First-principles data

- PdAs2 [C2/c]: LDA compression modulus 97 GPa
- Sc₂InAlN₄ [P3m1, No. 156]: PBEsol Debye temperature (elastic) 485.8 K
- Ba3B2Hf3O12 [P-62m]: HSE06 calculated minimum direct band gap 5.457 eV
- MgZr₂Rh₃ [P4/mmm, No. 123]: PBEsol compression modulus 146 GPa
- ordered ScSe₀.₅Te₀.₅ [R3m, No. 160]: r2SCAN ρ_calc 5.327 g cm⁻³, mean nearest-neighbour (NN) spacing 2.817 Å, unit cell dimension a 3.874 Å, lattice parameter c 21.33 Å, average distance from the Te site to its 6 nearest neighbors 2.921 Å
- WZnAl₂ [I4̄m2, No. 119], under an applied pressure of 10 GPa: HSE06 lowest optical phonon frequency at Γ (imaginary shown as negative) 155.1 cm⁻¹
- NiO2F2 [P-1], -1.2% uniaxial strain along [010]: r2SCAN+rVV10 elastic strain energy 0.418 meV per atom, axial stress under uniaxial loading (tensile positive) -1.042 GPa
- PtPdIn [C2/m, No. 12], [010], [001] shear strain component = +3.6%: r2SCAN mean density of states in a window of roughly ±0.2 eV centred on EF 0.307 states/eV per atom, elastic strain energy 4.200 meV per atom, shear component of the stress tensor 2.272 GPa
- CsCP [R3m, No. 160]: LDA me* 1.38 m0
- RhAg [P3̄m1, No. 164]: r2SCAN mean density of states in a window of roughly ±0.2 eV centred on EF 1.054 states/eV per atom, avg. Fermi velocity vF 3.556 10⁵ m/s, unscreened plasma energy averaged over polarisation directions 5.905 eV, in-plane Drude plasma frequency 6.248 eV, unscreened plasma frequency along c 5.150 eV, direction-averaged ρλ 8.461 10⁻¹⁶ Ω m²
- NaBaSF [P4/nmm, No. 129]: N12 (remark: doubtful) directional harmonic mean hole mass ⟨1/mh*⟩⁻¹ 1.252 m0
- half-Heusler ScRhTe: B3LYP calculated minimum direct band gap 1.495 eV
- Fe₂In₃ [P3̄m1, No. 164]: PET-OMat-S (machine-learned potential) elastic stiffness constant C44 32.20 GPa, Hill-averaged Poisson ratio 0.371, longitudinal sound speed in the polycrystalline material 3.490 km s⁻¹, S-wave velocity of the polycrystalline material 1.581 km s⁻¹, Debye temperature (elastic) 197.4 K
- In₂Cu [C2/c, No. 15]: optB86b-vdW calculated band-gap energy 0.00 eV
- VSn₂Se₆ [R3̄, No. 148]: r2SCAN+D3(BJ) (remark: not the ground state; doubtful) mean density of states in a window of roughly ±0.2 eV centred on EF 0.434 states/eV per atom, Hill-averaged shear modulus GH 18.88 GPa, polycrystalline Young's modulus (Hill) 48.33 GPa, elastic stiffness constant C11 109.9 GPa, elastic stiffness constant C12 33.05 GPa, elastic stiffness constant C13 22.45 GPa
- α-nitrogen (N): PET-OMat-S+D3(BJ) (machine-learned potential) volume 20.7 Å^3/atom